Q: What does r2SCAN give for LaCoGe2 in Cmcm, no. 63?
A: The energy of formation is -0.66 eV/atom.